DFT results

NiSi2 (space group Fm-3m) was studied in r2SCAN, where its magnetic moment equals 0.00 μB/atom.

Within r2SCAN, ordered Mg0.2Zn0.8O (space group P3m1) is found to have a magnetic moment of 0.00 μB/atom.

Within r2SCAN, MnInAlS4 (space group I-4) is found to have a magnetic moment of 0.00 μB/atom.

TiNb2C2 (space group C2/c) was studied in r2SCAN, where its magnetic moment equals 0.00 μB/atom.

Within optB86b-vdW, beta-GaSe is found to have a magnetic moment of 0.00 μB/atom.

Hf2MoPd (space group P4/mmm) was studied in r2SCAN, where its magnetic moment equals 0.00 μB/atom.

Within r2SCAN, Sr2CuO4 (space group I4/mmm) is found to have a magnetic moment of 0.00 μB/atom.

Within r2SCAN, YSnGe (space group Cmcm) is found to have a magnetic moment of 0.00 μB/atom.

La2UTc2 (space group P4/mbm) was studied in r2SCAN+rVV10, where its magnetic moment equals 0.00 μB/atom.

MgWF6 (space group R-3) was studied in r2SCAN (remark: the magnetic order is undecided), where its magnetic moment equals 0.25 μB/atom.

Within HSE06, Na2PdC2 (space group P-3m1) is found to have a magnetic moment of 0.00 μB/atom.

Within r2SCAN, Ag4GeO4 (space group P42/n) is found to have a magnetic moment of 0.00 μB/atom.